PBEsol predicts that ZrTiBSe (R3m, no. 160) has a bulk resistivity at room temperature of 35.7 micro-ohm cm. LDA gives Hf2SiS6 (P-31m, no. 162) (remark: doubtful: it includes the strain energy of another functional's geometry) a ΔH_mix relative to SiS2 (P-3m1) and HfS2 (P-3m1) of 94.83 meV/atom. r²SCAN predicts that Al5PSb4 (R3m, no. 160) (remark: without LO-TO splitting) has an ω_max(Γ) of 424 1/cm. r2SCAN+D3(BJ)-ATM gives calcium iodide (CaI2) (P-62m, no. 189) a one-third of the trace of the high-frequency dielectric tensor of 4.696, a long-wavelength refractive index n∞ averaged over polarisation directions of 2.167 and a birefringence n∥ − n⊥ relative to the optic axis of -0.017. In experiments on CaI2 (P-3m1), the refractive index is 1.8 (at 410 nm). WC predicts that MgZn3S2Se2 (R3m, no. 160) has a V/N of 22.2 Å³ per atom. r²SCAN gives NbTaW2Mo4 (P4/mmm, no. 123) a phonon-limited basal-plane resistivity at room temperature of 5.447 micro-ohm cm, a ρc (phonon-limited, 300 K) of 5.432 micro-ohm cm, an electron-phonon mass enhancement parameter λ of 0.255 and an electronic MFP λe (T = 300 K) of 16.51 nm. PBEsol predicts that Sc2NiAg (Fm-3m) has a V/N of 17.3 Å³ per atom. SevenNet-l3i5 (machine-learned potential) gives Hf3TaC (Pm-3m, no. 221) a V/N of 18.5 Å³ per atom.